PBE0-D3(BJ)//ωB97X-D3(BJ) run on loss of F⁻ from MnOF on gas-phase electron attachment to leave neutral MnO (remark: not checked against measurements) finished: 0 K thermochemical threshold energy = 1.50 eV
HISS run on near-interface Si dangling-bond defect backed by one N and two C at nitrided SiO2 on 4H-SiC(11-20), depth 0.7 Å in 4H-SiC, interface 1 (remark: one site in one model; the same calculation in HSE06 failed its lab check) finished: (+1/0) charge transition level above the VBM of 4H-SiC = 1.64 eV, (0/-1) charge transition level above the VBM of 4H-SiC = 3.22 eV
r2SCAN-D4/SMD//B3LYP-D4 run on aqueous cleavage of the Si-N bond of Si(NH2)2F-NHSiH3 (a cluster model of silicon nitride) by water (helped by acetic acid), plus 3 explicit H2O, etchant conc. 1 M, proceeding associatively on a path other than the lowest found (remark: this method missed its lab check; ωB97M-V's Si-N barriers are far below those from measured etch rates) finished: ΔG‡ at 25 °C (maximum rise in G from the reactants or any prior minimum) = 37.9 kJ mol⁻¹
ωB97M-V/C-PCM//B3LYP-D4 run on HF + SiCl(OH)(OSiH3)2 reaction yielding HCl + SiF(OH)(OSiH3)2 in water, 1 M in pure H2O, no dissociation, no explicit solvent waters (remark: checked against only a few measurements) finished: Gibbs free energy of reaction at 25 °C = -47.2 kJ mol⁻¹
RPBE//rev-vdW-DF2 run on conversion of adsorbed AlH(CH3)2Cl and adsorbed ScCl2 into adsorbed AlH(CH3)Cl and adsorbed Sc(CH3)Cl2 on Al/Sc-terminated Al3Sc(111) (remark: this method puts whole depositions too far uphill) finished: surface reaction energy ΔE, each adsorbate in its own cell = 0.03 eV
HSE06 run on V_O + F near the interface of a-HfO2 on a-InGaZnO4, within non-crystalline InGaZnO4, 6.3 Å from interface no. 1 (remark: one site in one model) finished: total spin magnetization in charge state +1 = 0.00 Bohr magnetons, d(F–Ga), shortest bond of the F atom, q = +1 = 1.864 Å, net atomic charge on the F atom from IAO population analysis, charge state +1 = -0.50 e
r²SCAN run on amorphous Ga-Zn oxide (Ga:Zn = 1:2), Zn atom (bonded to 3 O; to 4 O without the defect; 1.98 Å from the defect) at an O vacancy (charge 0; the missing O was bonded to 1 Ga and 3 Zn; nearest metals Zn at 1.5 Å, Ga at 1.7 Å, Zn at 2.0 Å, Zn at 3.1 Å and Zn at 3.2 Å) (remark: not checked against measurements; a learned potential made the glass; with the core hole its sign may differ) finished: Zn 1s binding energy shift in the initial-state approximation, relative to the Zn mean in the pristine film = 0.43 eV, initial-state chemical shift of the Zn 1s XPS binding energy from the same atom's defect-free value = 0.48 eV
r2SCAN+rVV10 run on polar orthorhombic (Pca21) Hf0.5Zr0.5O2 with Sn on 6.25% of the cation sites and uncompensated vacancies on 1.56% of the O sites, stress-free, one quasi-random Hf15Zr15Sn2O63 cell, uniform polarization reversal with the polar and spacer layers swapping roles finished: average anion displacement relative to the cations = 0.546 Å, average dynamical charge per anion along the switching path = -1.96 e
transition-state theory on r2SCAN+rVV10 run on amorphous Si3N4 with 4.3 NH2 and 4.3 NH per nm², reaction RuO4 → RuO4* (in which the surface's Si-N bond parts) at a full inhibitor layer of methanesulfonic acid (bound by MeSO3H + NH2* → CH3SO3* + NH3; 3.4 per nm²), 1.16 nm² cell, gas at 10 Pa (remark: not checked against measurements; a structure isn't fully relaxed; from a constrained structure, not a true saddle; its edge-sharing tetrahedra may be unusually reactive; its electronic state is in doubt; one patch of a glass that a learned potential made; other bonds change too; the final products' energy is unknown; the slab has a lower form; with estimated vibrations) finished: log10 of the net turnover frequency in s⁻¹ at 150 °C, neglecting competing reactions = -59.0, log10 of the net turnover frequency in s⁻¹ at 250 °C, neglecting competing reactions = -47.5, log10 of the net turnover frequency in s⁻¹ at 350 °C, neglecting competing reactions = -39.7
transition-state theory on rev-vdW-DF2//r2SCAN+rVV10 run on Si0.5Ge0.5(001)-(2×1) at the Si in-plane lattice parameter (ε = −2.0%), otherwise clean, reaction BH2* → BH* + H* (decomposition of an adsorbed fragment; the group's H moves to a surface Si atom that is three or more bonds from its site, and its B atom bonds to a surface Si atom that is two bonds from its site) at the two atoms of one dimer (Si-BH2 and Si-H), slab model with a 2.36 nm² lateral cell (remark: r2SCAN+rVV10 missed its lab check on barriers; a state with two lone dangling bonds may have a lower, spin-polarized form; one random arrangement of the alloy; the surface rearranged as it relaxed) finished: log k (base 10, s⁻¹), 400 °C = -1.1, log k (base 10, s⁻¹), 600 °C = 2.3, log k (base 10, s⁻¹), 800 °C = 4.5, log k (base 10, s⁻¹), 1000 °C = 6.0
r²SCAN run on amorphous 1:4:1 indium-gallium-zinc oxide, O atom (neighbours Ga at 1.90 Å (which has 4 O), In at 2.15 Å (5 O), In at 2.15 Å (4 O), Zn at 2.21 Å (5 O); 2.62 Å from the defect) at an O vacancy (charge +1; the missing O was bonded to 1 In and 2 Ga; nearest metals In at 1.4 Å, Ga at 1.8 Å, Ga at 3.2 Å, Ga at 3.3 Å and Ga at 3.4 Å) (remark: a learned potential made the glass; this form is never the stable one in HSE06) finished: l = 0 component of the spin population in the atom's PAW augmentation sphere = 0.005 electrons, spin-up minus spin-down p occupancy of the atom's PAW sphere = 0.058 electrons
PBEsol run on isolated Ru adatom on Ir(111) under 3% biaxial compressive strain (remark: the same calculation in r2SCAN+rVV10 missed its lab check on metal adatoms) finished: ΔE_ads from the free atom (negative = exothermic) = -5.350 eV
DD-PBE0 on HSE06 geometries run on diamond cubic silicon (Fd-3m, no. 227), Mo at an interstitial site, charge +1, spin 1/2, about C3v symmetry, nucleus: Si with 4 Si at 2.35 to 2.36 Å, 4.5 Å from the atom with the most spin, mean of 6 alike (remark: sensitive to the k-mesh; the isotropic part lacks core polarization) finished: A_iso(²⁹Si) = 3.39 MHz, b(²⁹Si) (A∥ = a + 2b) = 0.33 MHz
r2SCAN ΔSCF on r2SCAN+rVV10 geometries run on AlN(0001) with 75% NH2 and 25% NH3 on the top-layer Al sites, surface N atom (bonded to 2 H and Al, and to Zr of the adsorbate; accepting an H bond from N, donating an H bond to Cl, donating an H bond to N; level with the adsorbate-free surface's top heavy atom; one of 3 alike) beside intact adsorbed ZrCl4, adsorption density 1.00 nm⁻² (remark: its lab check passed, but had no case like this; the slab has an unscreened polarization field) finished: relaxation contribution to the N 1s chemical shift with respect to the substrate peak = 0.67 eV
PBE0-D3(BJ)/SMD//B3LYP-D4 run on aqueous Si-N bond scission in Si(NH2)2(OH)-NHSiH3 (a cluster representing silicon nitride) by H3PO4 in the presence of H3O⁺, 3 extra explicit H2O, [preassociated etchant] = 1 M, associative mechanism (remark: this method missed its lab check; probably overstates the barrier, as another protonated group would leave first; ωB97M-V's Si-N barriers are far below those from measured etch rates) finished: ΔG‡ at 25 °C (maximum rise in G from the reactants or any prior minimum) = 50.1 kJ mol⁻¹, per-bond log10 TST rate (rate in s⁻¹) for 1 M preassociated etchant at T = 25 °C = 4.0
LAK on r2SCAN geometries run on InGaZnO4 in the amorphous phase, O atom (bonded to 1 In and 3 Zn; 3.71 Å from the defect) at interstitial H (charge +1; as a hydroxyl; nearest metals Ga at 2.3 Å, Ga at 2.4 Å, Zn at 2.6 Å, Zn at 2.6 Å and Ga at 2.9 Å) (remark: such values missed their lab check; a learned potential made the glass) finished: nuclear quadrupole coupling constant C_Q of ¹⁷O = 2.52 MHz
transition-state theory on optB88-vdW//r2SCAN+rVV10 run on Ru(0001), with a quarter layer of O in hcp hollows (2×2), bis(ethylcyclopentadienyl)ruthenium adsorbed, 1.01 nm² cell, gas at 10 Pa (remark: not checked against measurements; crowded by its periodic images) finished: log10 of the equilibrium fractional coverage by the intact molecule at 250 °C, ignoring reactions = -0.9
r2SCAN+rVV10 run on P21/c monoclinic phase of HfO2 with Ni dopants at 9.38% of cation sites and charge-neutralizing O vacancies at 4.69% of sites, zero external stress, random alloy modelled by one Hf29Ni3O61 SQS finished: effective number of nearest neighbors of Ni = 5.1, average bond distance of Ni to its bonded neighbors = 2.057 Å, effective number of nearest neighbors of Hf = 6.5, average bond distance of Hf to its bonded neighbors = 2.113 Å, effective number of nearest neighbors of O = 3.4, average bond distance of O to its bonded neighbors = 2.112 Å
harmonic transition-state theory on optB88-vdW//rev-vdW-DF2 run on the reaction Cu(P(CH3)3)(acac)* → Cu(P(CH3)3)* + acac* on Al-terminated θ-CuAl2(001), acac: acetylacetonate (remark: the same calculation in rev-vdW-DF2 missed its lab check on barriers; the barrier may be too low, as DFT didn't follow the whole path) finished: reactive sticking coefficient at 300 °C (log10) = 0.0
r2SCAN+rVV10 run on H-saturated Ge(100)-2×1 (two H per dimer, one on each Ge), band of the bend of GeH bonded to three Ge (10 modes per cell) at the reacting site before the step Ge-H* + Hf(NEtMe)4 → Ge-Hf(NEtMe)3* + HNEtMe, computational cell 1.3 nm² in area finished: ω_harm (intensity-weighted mean) = 555 cm⁻¹, harmonic frequency ω of the deuterated analog (D for H) = 396 cm⁻¹
HSE06 run on Si2N2O (disilicon dinitride oxide) (Cmc21, no. 36), vacancy–B complex (V_O–B_Si), charge 0, spin 1/2, about C1 symmetry, nucleus: N with 3 Si at 1.72 to 1.74 Å, 1.74 Å from the atom with the most spin finished: site-projected net spin of p character (PAW sphere) = 0.054 electrons
rev-vdW-DF2 run on alpha-phase Al2O3 with a clean exposed (0001) plane, ordered monolayer of the phosphonic acid C2H7O3P (R-PO(OH)2 → RPO3H* + H*, R = ethyl, H* on a surface anion), coverage 2.56 molecules nm⁻², 1 per surface cell (remark: this kind of calculation missed its lab check; protons moved, so the layer isn't quite the equation's product; includes a rearrangement of the surface) finished: molecular layer thickness, taken as the vertical distance from the uncoated surface's top atom to the layer's top atom, H not counted = 5.3 Å
rev-vdW-DF2 run on α-cristobalite SiO2(101) with a surface NH2 density of 4.9 nm⁻², band of the C-C stretch of CH3 bonded to C (mixed with the N-C stretch of CH3 bonded to N; 2 modes per cell) at the reacting site after the step N-H* + Hf(NEtMe)4 → N-Hf(NEtMe)3* + HNEtMe, computational cell 1.6 nm² in area (remark: not checked against measurements; one of several forms of this termination; the product may have lower forms) finished: IR intensity per cell with the field normal to the surface = 25 km/mol
r2SCAN+rVV10 run on alpha-arsenic telluride, P at an interstitial site (remark: this charge state isn't settled) finished: shortest P–Te bond length, q = +3 = 2.45 Å, shortest P–As bond length, q = -1 = 2.40 Å
r2SCAN+rVV10 run on atomic H adsorbed on bare W(110), coverage 0.88 per nm² (remark: this method missed its lab check) finished: E_ads (negative for stable adsorption) = -3.22 eV, adsorption energy per half H2 molecule consumed, free H2 as reference = -0.88 eV
ωB97M-V//ωB97X-D3(BJ) run on gaseous RhI, name: rhodium monoiodide (remark: not checked against measurements; includes a large, rough spin-orbit shift; a ground state's spin is unsure) finished: adiabatic ionisation potential (AIP) = 8.28 eV
r2SCAN+rVV10 run on polar o-Hf0.5Zr0.5O2 with 6.25% of the cations replaced by Ge, ε = -3% (biaxial), (001) film, Hf15Zr15Ge2O64 SQS supercell, uniform P reversal, spacer and polar layers trading places finished: average anion displacement relative to the cations = 0.567 Å, average dynamical charge per anion along the switching path = -2.02 e
r2SCAN+rVV10 run on 180° ferroelectric domain wall on (100) in tetragonal BaTiO3, under -1% biaxial strain in the plane normal to the polar axis (remark: not checked against measurements) finished: domain-wall energy = 14.2 mJ/m², Peierls energy barrier for one-step translation of the whole domain wall = 59.1 mJ/m², ΔP between the adjacent domains = 80.4 μC/cm², expansion perpendicular to the domain wall = 1 pm, largest Bloch-like polar displacement in the wall = 0.000 Å
r²SCAN run on nitrogen vacancy near the Si2N2O/Si(001) interface, site in the amorphous Si2N2O film, 0.7 Å off interface 2, CN = 3 (Si) (remark: one site in one model; shallow levels aren't counted; the defect moves or rebonds away from this site) finished: stable charge q for E_V ≤ E_F ≤ E_C of Si = 1 e
rev-vdW-DF2 run on TiSi(210) surface reaction SiClI2* → SiI2* + Cl* (Si-terminated slab, cell edges b < c < a) (remark: this method missed its lab check; only an estimate, as no saddle converged) finished: E_TS − E_IS, with the adsorbed reactant as initial state = 0.03 eV
r2SCAN+rVV10 on rev-vdW-DF2 geometries run on bare monoclinic HfO2(001), ordered monolayer of the phosphonic acid C12H27O3P (R-PO(OH)2 → RPO3H* + H*, R = dodecyl, H* on a surface anion), 2.53 molecules per nm², 2 per cell (remark: this kind of calculation missed its lab check; such changes were mostly too negative; protons moved, so the layer isn't quite the equation's product; includes a rearrangement of the surface) finished: coating-induced work function change Δφ from the vacuum level shift under flat-band conditions = -2.03 eV
LDA run on P42/nmc-phase Hf0.75Zr0.25O2 whose cation sites are 12.5% Al and whose O sites are 3.12% vacant, the vacancies compensating the dopant, zero external stress, random alloy modelled by one Hf21Zr7Al4O62 SQS (remark: not checked against measurements; the tetragonal cell is distorted, and is tetragonal only on average) finished: mean high-frequency relative permittivity = 4.98